Calculated properties

the gas-phase ion-pair formation e⁻ + PO → P⁺ + O⁻ + e⁻ / r2SCAN-D4//ωB97X-D3(BJ) (remark: not checked against measurements) / thermochemical onset at 0 K 15.21 eV
HBr adsorbed on N-precovered Mo(110) with 8.0 N atoms per nm², 1.12 nm² cell / RPBE//rev-vdW-DF2 (remark: the same calculation in rev-vdW-DF2 missed its lab check on clean surfaces; it binds differently on the clean surface) / change in adsorption energy relative to the clean surface (positive = weaker binding) 0.10 eV
Hf-doped rutile TiO$_2$ (1 Hf replacing Ti in 8 formula units), (001) film at -2% biaxial strain, space group C2/m, the ideal rutile cell's axes a ≤ b / r2SCAN+rVV10 (remark: not checked against measurements) / lattice parameter along the a axis 4.528 Å / b 4.528 Å / lattice parameter c 3.026 Å / V$_f$.u. 31.03 Å^3 / maximum angular distortion of the unit cell from 90° 0.5 deg
self-trapped holes (a peroxide at charge +2) in amorphous In-Ga oxide (In:Ga = 3:1), on atoms within a few Å of an O site at the top of the valence band, originally bonded to Ga at 1.90 Å, In at 2.13 Å, In at 2.18 Å / DFT-r2SCAN (remark: a learned potential made the glass; not checked against measurements, and a related check on crystals missed; a single hole may be bound too weakly; one site in one model) / transition level ε(1+/0) measured down from the CBM 1.22 eV / transition level ε(1+/0) measured from the VBM 0.10 eV
HI(a) + F(a) → HF(a) + I(a) on Ru(0001) / harmonic transition-state theory on optB88-vdW//rev-vdW-DF2 (remark: the same calculation in rev-vdW-DF2 missed its lab check on barriers; a lower minimum lies just before the saddle) / log10(k$_f$/s⁻¹) at 200 °C, per site at unit coverages 13.0 / log10(k$_f$/s⁻¹) at 300 °C, per site at unit coverages 13.1 / log10(k$_f$/s⁻¹) at 400 °C, per site at unit coverages 13.1
WCl$_5$(NH$_2$) → WCl$_4$(NH$_2$) + Cl (gas phase) / r2SCAN-D4//ωB97X-D3(BJ) (remark: not checked against measurements) / bond dissociation energy D_0 2.20 eV
gaseous AuF3⁺, doublet, cation of: gold trifluoride / ωB97X-D3(BJ) / vibrational wavenumber in the harmonic approximation (mode 1 out of 6, lowest first) 112 cm^-1 / vibrational wavenumber in the harmonic approximation (mode 2 out of 6, lowest first) 190 cm^-1 / vibrational wavenumber in the harmonic approximation (mode 3 out of 6, lowest first) 261 cm^-1 / vibrational wavenumber in the harmonic approximation (mode 4 out of 6, lowest first) 662 cm^-1 / vibrational wavenumber in the harmonic approximation (mode 5 out of 6, lowest first) 697 cm^-1 / vibrational wavenumber in the harmonic approximation (mode 6 out of 6, lowest first) 699 cm^-1
elementary step CH$_3$CH$_2$OH* + * → CH$_2$CH$_2$OH* + H* on Ni(111) / harmonic transition-state theory on RPBE//rev-vdW-DF2 / log₁₀ of the forward rate constant k$_f$ (s⁻¹) at 200 °C 1.8 / log₁₀ of the forward rate constant k$_f$ (s⁻¹) at 300 °C 3.5 / log₁₀ of the forward rate constant k$_f$ (s⁻¹) at 400 °C 4.8 / 300 °C reverse rate constant per site at unit coverages, log10(k/s⁻¹) 7.8 / log10 of the reactive sticking probability at 300 °C -13.8
CH$_2$N(CH$_2$)NH$_2$(ads) on Ir(111) / rev-vdW-DF2 / nearest surface Ir distance from adsorbate C 2.15 Å / nearest surface Ir distance from adsorbate N 2.15 Å / intra-adsorbate C–N bond length 1.44 Å / intramolecular N–N bond length of the adsorbed species 1.44 Å
glassy Hf$_2$Si$_2$O$_5$N$_2$, reaction Si-O + HF → Si-F + H-O of one molecule with one Si-O bond, at one 1.59 Å bond picked as typical, with the attacked Si bonded to 2 O and 2 N, and the leaving O to 1 Si and 1 Hf at an angle of 171° to the bond, at the transition state / r2SCAN+rVV10 (remark: a learned potential made the glass; other bonds change too; the attacked bond doesn't fully break) / d(Si–O) between the attacked and leaving atoms 1.70 Å / r(Si_attacked–F_molecule) 2.01 Å / F(molecule)–H(transferred) distance 1.48 Å / distance d(O–H) between the leaving and transferred atoms 1.02 Å
Sr-doped m-ZrO$_2$ (P21/c), 3.12 cat% Sr, with 1.56% compensating O vacancies, stress-free, one quasi-random Zr31SrO63 cell / DFT-HSE06 (remark: not checked against measurements) / mean electronic dielectric constant 4.46
vacancy-compensated antipolar Pbca-HfO$_2$ (12.5 cation% Gd, 6.25 cation% Ti, 3.12% of O sites vacant), stress-free, one quasi-random Hf26Gd4Ti2O62 cell / DFT-r2SCAN (remark: not checked against measurements; the polar phase is strongly distorted) / energy relative to the polar orthorhombic Pca2_1 phase -13.3 meV per formula unit